{"compound": "bilayer of MoSiGeN4 (N-Ge-N-Mo-N-Si-N from the bottom) on MoSiGeN4 (N-Si-N-Mo-N-Ge-N from the bottom) sliding from AbBcBbA BcCaCcB to AbBcBbA CaAbAaC stacking", "system": "site letters run upward through the stack, cations lowercase and anions uppercase", "method": "rev-vdW-DF2", "remark": "not checked against measurements; this method probably binds layers somewhat too strongly", "interlayer binding energy [meV/Å²]": 20.81, "sliding barrier [meV per unit cell]": 12.02, "sliding barrier per area [meV/Å²]": 1.590}
{"compound": "a bilayer of PtSSe (Se-Pt-S from the bottom) on GaS sliding from AbbA BcA to AbbA CaB stacking", "system": "sites lettered from the bottom, anions in capitals, strained to a common lattice", "method": "optB86b-vdW", "remark": "not checked against measurements; sensitive to the choice of valence shells", "interlayer binding energy (in AbbA CaB stacking) [meV/Å²]": 19.98, "sliding barrier (out of AbbA CaB stacking) [meV per unit cell]": 18.76, "sliding barrier per area (out of AbbA CaB stacking) [meV/Å²]": 1.664, "sliding barrier (out of AbbA BcA stacking) [meV per unit cell]": 12.16, "peak interlayer shear stress (out of AbbA CaB stacking) [MPa]": 380}
{"compound": "bilayer of GaSe-type Ga2SSe (Se-Ga-Ga-S from the bottom) on GaSe sliding from AbbA BccB to AbbA CaaC stacking", "system": "sites labeled bottom to top, uppercase for anions and lowercase for cations, strained to the same lattice parameter", "method": "rev-vdW-DF2", "remark": "not checked against measurements; sensitive to the choice of valence shells", "interlayer binding energy (in AbbA CaaC stacking) [meV/Å²]": 15.78, "sliding barrier (out of AbbA CaaC stacking) [meV per unit cell]": 13.74, "sliding barrier per area (out of AbbA CaaC stacking) [meV/Å²]": 1.136, "sliding barrier (out of AbbA BccB stacking) [meV per unit cell]": 13.34, "peak interlayer shear stress (out of AbbA CaaC stacking) [MPa]": 264}
{"compound": "a bilayer of WSiGeN4 (N-Ge-N-W-N-Si-N from the bottom) on MoSi2N4 sliding from AbBcBbA BaAcAaB to AbBcBbA CbBaBbC stacking", "system": "sites lettered from the bottom, anions in capitals, strained to a common lattice", "method": "optB86b-vdW", "remark": "not checked against measurements; this method probably binds layers somewhat too strongly", "interlayer binding energy (in AbBcBbA BaAcAaB stacking) [meV/Å²]": 28.62, "sliding barrier (out of AbBcBbA BaAcAaB stacking) [meV per unit cell]": 36.21, "sliding barrier per area (out of AbBcBbA BaAcAaB stacking) [meV/Å²]": 4.873, "sliding barrier (out of AbBcBbA CbBaBbC stacking) [meV per unit cell]": 1.07}